DFT results

diamond cubic elemental silicon, C_Si-Cr_i, net spin 5 μB at charge +1 and 4 μB at charge 0, in a metastable form at charge 0; HSE06 (remark: the pair isn't bound at some charges; a lower electronic state isn't ruled out; such values missed their lab check); FWHM at 0 K of the luminescence from hole capture by a centre of charge 0: 0.13 eV
cubic yttrium sesquioxide in Ia-3, no. 206, Sn_Y defect, on the Y site with 6 O neighbours at a mean 2.28 Å, net spin 1 μB at charge 0 and 0 μB at charge -1; HISS (remark: one charge is never the lowest (negative U); such values missed their lab check); 0 K emission peak width (FWHM) for capture of a CBM electron by the 0 charge state: 0.57 eV
alpha-aluminum(III) oxide, N_O-V_O, net spin 1 μB at charge 0 and 0 μB at charge -1; DD-r²SCAN (remark: such values missed their lab check); 0 K emission peak width (FWHM) for capture of a CBM electron by the 0 charge state: 0.75 eV; FWHM at 0 K of the luminescence from hole capture by a centre of charge -1: 0.78 eV
rutile tin(IV) oxide, Cd_Sn defect, net spin 3 μB at charge +1 and 2 μB at charge 0, in a metastable form at charge 0; DD-r²SCAN (remark: such values missed their lab check); 0 K emission peak width (FWHM) for capture of a CBM electron by the +1 charge state: 0.49 eV
zinc-blende GaAs in F-43m, interstitial W, net spin 1 μB at charge +1 and 0 μB at charge 0; HISS (remark: such values missed their lab check); 0 K emission peak width (FWHM) for capture of a CBM electron by the +1 charge state: 0.11 eV; FWHM at 0 K of the luminescence from hole capture by a centre of charge 0: 0.13 eV
4H-SiC in P63mc, Fe on Si's site, on the hexagonal site of Si, net spin 3 μB at charge +1 and 4 μB at charge 0; HSE06 (remark: the spin is unsure; such values missed their lab check); 0 K emission peak width (FWHM) for capture of a CBM electron by the +1 charge state: 0.37 eV
monoclinic hafnium(IV) oxide, Sn_Hf-Ta_Hf, net spin 0 μB at charge +1 and 1 μB at charge 0, in a metastable form at charge 0; DD-r²SCAN (remark: one charge is never the lowest (negative U); the host also self-traps holes; such values missed their lab check); FWHM at 0 K of the luminescence from hole capture by a centre of charge 0: 0.53 eV
β-trisilicon tetranitride, Ge_Si-Ge_Si, net spin 1 μB at charge -1 and 0 μB at charge -2, in a metastable form at charge -2; HSE06 (remark: one charge is never the lowest (negative U); such values missed their lab check); FWHM at 0 K of the luminescence from hole capture by a centre of charge -2: 0.65 eV
ordered Hf0.5Zr0.5O2 in Pc, no. 7, Ga_Hf-V_O, on the O site with 2 Hf + 1 Zr neighbours at a mean 2.11 Å, net spin 1 μB at charge 0 and 0 μB at charge -1; HISS (remark: one charge is never the lowest (negative U); one vibration describes it poorly; the host also self-traps holes; such values missed their lab check); FWHM at 0 K of the luminescence from hole capture by a centre of charge -1: 0.48 eV
beta-gallium sesquioxide, S_O-V_Ga, on the Ga site with 4 O neighbours at a mean 1.84 Å and the O site with 3 Ga neighbours at a mean 1.87 Å, net spin 1 μB at charge +2 and 0 μB at charge +1, in a metastable form at charge +1; DD-r²SCAN (remark: it has rearranged away from the named sites; one charge is never the lowest (negative U); the same atoms are lower as another defect; the host also self-traps holes; such values missed their lab check); FWHM at 0 K of the luminescence from hole capture by a centre of charge +1: 0.55 eV
wurtzite aluminium nitride in P6_3mc, no. 186, As_N defect, net spin 1 μB at charge +1 and 0 μB at charge 0; HSE06 (remark: such values missed their lab check); 0 K emission peak width (FWHM) for capture of a CBM electron by the +1 charge state: 0.54 eV
quartz (silicon(IV) oxide) in P3_221, no. 154, Mg_Si-Li_i, net spin 2 μB at charge +1 and 1 μB at charge 0; DD-r²SCAN (remark: the spin is unsure; such values missed their lab check); 0 K emission peak width (FWHM) for capture of a CBM electron by the +1 charge state: 0.75 eV; FWHM at 0 K of the luminescence from hole capture by a centre of charge 0: 0.73 eV
A-type lanthanum sesquioxide, Ge_La defect, net spin 0 μB at charge +1 and 1 μB at charge 0; r2SCAN (remark: one charge is never the lowest (negative U); the host also self-traps holes; such values missed their lab check); FWHM at 0 K of the luminescence from hole capture by a centre of charge 0: 0.57 eV
zincblende cadmium(II) telluride, Pd_Cd defect, net spin 2 μB at charge 0 and 1 μB at charge -1; HSE06 (remark: such values missed their lab check); 0 K emission peak width (FWHM) for capture of a CBM electron by the 0 charge state: 0.10 eV; FWHM at 0 K of the luminescence from hole capture by a centre of charge -1: 0.10 eV
HfSiO4 in I41/amd, Si on Hf's site, net spin 1 μB at charge +1 and 0 μB at charge 0; HSE06 (remark: the same atoms are lower as another defect; such values missed their lab check); 0 K emission peak width (FWHM) for capture of a CBM electron by the +1 charge state: 0.61 eV
wurtzite gallium mononitride in P6_3mc, no. 186, V_Ga-F_i, net spin 1 μB at charge +1 and 2 μB at charge 0; r2SCAN (remark: the spin is unsure; may be a broken-symmetry spin state; the same atoms are lower as another defect; such values missed their lab check); 0 K emission peak width (FWHM) for capture of a CBM electron by the +1 charge state: 0.32 eV
Si2N2O (disilicon dinitride oxide) in Cmc2_1, no. 36, C_N defect, net spin 0 μB at charge +1 and 1 μB at charge 0; HSE06 (remark: a lower electronic state was found; such values missed their lab check); 0 K emission peak width (FWHM) for capture of a CBM electron by the +1 charge state: 0.59 eV
monoclinic ZrO2 in P21/c, Pt on Zr's site, net spin 0 μB at charge 0 and 1 μB at charge -1; DD-r²SCAN (remark: one charge is never the lowest (negative U); such values missed their lab check); 0 K emission peak width (FWHM) for capture of a CBM electron by the 0 charge state: 0.62 eV
zincblende gallium monophosphide in F-43m, no. 216, Ir_Ga defect, net spin 0 μB at charge +2 and 1 μB at charge +1; DD-r²SCAN (remark: such values missed their lab check); 0 K emission peak width (FWHM) for capture of a CBM electron by the +2 charge state: 0.15 eV
diamond-cubic Ge in Fd-3m, C on Ge's site next to N on Ge's site, net spin 1 μB at charge -2 and 0 μB at charge -3; r2SCAN (remark: it has rearranged away from the named sites; one charge is never the lowest (negative U); depends on the cell's size; one charge would lose its carrier to a band; such values missed their lab check); FWHM at 0 K of the luminescence from hole capture by a centre of charge -3: 0.04 eV
CuAu-I ordered In0.5Ga0.5As in P-4m2, no. 115, Pd_Ga defect, net spin 0 μB at charge +1 and 1 μB at charge 0; HSE06 (remark: such values missed their lab check); 0 K emission peak width (FWHM) for capture of a CBM electron by the +1 charge state: 0.08 eV